With rev-vdW-DF2, we obtain for the surface reaction AlCl₂I* → AlCl₂* + I* on the Al-terminated γ-TiAl(110) surface (remark: the saddle is mainly another motion than the bond's breaking) a length of the breaking Al-I bond in the transition state of 2.85 Å, a ν_imag of the transition state (magnitude, slab frozen) of 17 cm-1, a Q_ads^TS (Bader, net) of -1.24 e and a zero-point energy correction to the forward activation energy of -0.01 eV. With rev-vdW-DF2, we obtain for Al(CH₃CH(CH₂)CH₃)2I* → Al(CH₃CH(CH₂)CH₃)2* + I* on the Al-terminated θ-CuAl₂(001) surface a length of the breaking Al-I bond in the transition state of 3.48 Å, a ν_imag of the transition state (magnitude, slab frozen) of 25 cm-1, a Q_ads^TS (Bader, net) of -0.63 e and a zero-point energy correction to the forward activation energy of -0.01 eV.